Calculations on Ga$_2$InN$_3$ [P-3m1, trigonal] (at the lattice parameters of Sc$_2$InN$_3$) with PBEsol yield a mean distance to the nearest neighbour of 2.242 Å and a mean distance from the Ga site to its 6 nearest neighbours of 2.225 Å.

With PBEsol, we obtain for MnFePdNi$_5$ [Immm, orthorhombic] ((010)-plane biaxial strain: +2.4%, cell clamped out of plane) a mean distance to the nearest neighbour of 2.530 Å, a shortest distance from Ni to its first shell of neighbours of 2.530 Å and a longest distance from Ni to its first shell of neighbours of 2.589 Å.

Calculations on molybdenum rhenium sulfide (Mo₃ReS₈) [P-6m2, No. 187] ((0001) in-plane biaxial strain of +3%, no out-of-plane cell relaxation) with PBE+D3(BJ) yield a mean distance to the nearest neighbour of 2.414 Å, a shortest distance from Re to its first shell of neighbours of 2.390 Å and a longest distance from Re to its first shell of neighbours of 2.390 Å.

Calculations on HfZr$_3$Cr$_2$N$_6$ [P-3m1, trigonal] (at the lattice parameters of HfZr$_3$Mo$_2$N$_6$) with PBEsol (remark: doubtful) yield a mean distance to the nearest neighbour of 2.212 Å and a mean distance from the Cr site to its 6 nearest neighbours of 2.132 Å.